Calculated properties

Within VASP (PBE, initial state), the Si–S–Si dimer capped by H3C– on the left and –OH on the right is found to have a O 1s shift of 0.04 eV and a Si 2p shift of the left atom of 0.60 eV. the HO-Si(CH2)-O-Si-H dimer configuration at ε = +0.5% was studied in VASP (PBE, initial state), where its O 1s shift equals -0.17 eV and its Si 2p shift of the right atom equals 0.46 eV. H2N–Si–CH2–Si(NH)–OH dimers at +0.5% strain was studied in VASP (PBE, initial state), where its O 1s shift equals 0.08 eV and its Si 2p shift of the right atom equals 0.36 eV. Within VASP (PBE, half hole), H3C–Si–O–Si–H dimers at +1.5% strain is found to have a O 1s shift of -1.15 eV. Within VASP (PBE, half hole), H2N–Si–O–Si(CH2)(O)–F dimers at +0.5% strain is found to have a O 1s shift of -0.35 eV and a Si 2p shift of the right atom of 3.07 eV. the +0.5%-strained H3CO–Si(O)–O–Si–OH dimer surface was studied in VASP (PBE, half hole), where its O 1s shift equals 0.31 eV, its Si 2p shift of the left atom equals 1.98 eV and its Si 2p shift of the right atom equals 1.66 eV. Within VASP (PBE, half hole), H3CO–Si–O–Si(CH2)–SH dimers is found to have a O 1s shift of -0.08 eV and a Si 2p shift of the right atom of 1.40 eV. HO–Si(O)(O)–O–Si–CH3 dimers at +0.5% strain was studied in VASP (PBE, half hole), where its O 1s shift equals 1.32 eV and its Si 2p shift of the right atom equals 1.25 eV. Cl–Si(O)(O)–O–Si–NH2 dimers at +0.5% strain was studied in r2SCAN ΔSCF with a full core hole, where its O 1s shift equals -0.32 eV and its Si 2p shift of the right atom equals 1.39 eV. the F–Si–CH2–Si(O)(O)–CN dimer under +1% strain was studied in r2SCAN ΔSCF with a full core hole, where its O 1s shift equals -0.58 eV and its Si 2p shift of the right atom equals 2.93 eV. the +2%-strained surface with H3CO–Si(O)(O)–Si–CH3 dimers was studied in VASP (PBE, half hole), where its O 1s shift equals 0.52 eV and its Si 2p shift of the left atom equals 2.63 eV. Within Quantum ESPRESSO (PBE, equivalent core), F–Si(O)(O)–O–Si–NH2 dimers at +0.5% strain is found to have a O 1s shift of 0.13 eV and a Si 2p shift of the right atom of 1.70 eV. Within VASP (PBE, half hole), the Br–Si–(μ-O)–Si(O)–H surface dimer is found to have a O 1s shift of -0.88 eV and a Si 2p shift of the left atom of 1.62 eV. Within VASP (PBE, initial state), H3CO–Si–Si–Cl dimers is found to have a O 1s shift of -0.22 eV, a Si 2p shift of the left atom of 0.43 eV and a Si 2p shift of the right atom of 0.62 eV. Within Quantum ESPRESSO (PBE, equivalent core), the Si–O–Si(O) dimer terminated by F at both ends, at a strain of +1% is found to have a O 1s shift of -0.31 eV and a Si 2p shift of the right atom of 2.43 eV. Within VASP (PBE, half hole), the S-bridged dimer HO–Si–S–Si(O)(O)–OCH3 (strain ε = +0.5%) is found to have a O 1s shift of -0.40 eV and a Si 2p shift of the right atom of 3.62 eV. Within VASP (PBE, initial state), the HCC–Si–Si–OCH3 surface dimer under −1% strain is found to have a O 1s shift of -0.08 eV and a Si 2p shift of the left atom of 0.20 eV. Within VASP (PBE, initial state), the H2N-Si-Si-OH dimer structure is found to have a O 1s shift of 0.21 eV and a Si 2p shift of the left atom of 0.26 eV. the HO–Si–CH2–Si–H dimer under +1.5% strain was studied in VASP (PBE, half hole), where its O 1s shift equals -0.58 eV and its Si 2p shift of the left atom equals 1.00 eV. Within Quantum ESPRESSO (PBE, equivalent core), the HO–Si(NH)(O)–CH2–Si–H surface dimer at a strain of −1% is found to have a O 1s shift of 0.75 eV and a Si 2p shift of the left atom of 2.97 eV. Within Quantum ESPRESSO (PBE, equivalent core), the −0.5%-strained surface terminated by H2N–Si–Si(O)–OH dimers is found to have a O 1s shift of 0.21 eV and a Si 2p shift of the left atom of 0.53 eV. Within r2SCAN ΔSCF with a full core hole, a dimerized surface with H–Si–Si(O)–OH units at −1.7 percent applied strain is found to have a O 1s shift of 0.00 eV and a Si 2p shift of the right atom of 1.26 eV. the HO–Si(CH2)–O–Si–CCH surface dimer was studied in Quantum ESPRESSO (PBE, equivalent core), where its O 1s shift equals 0.35 eV and its Si 2p shift of the right atom equals 1.51 eV. Within VASP (PBE, initial state), the −1.7%-strained surface terminated by HO–Si–Si(O)–SH dimers is found to have a O 1s shift of -0.10 eV and a Si 2p shift of the right atom of 0.65 eV.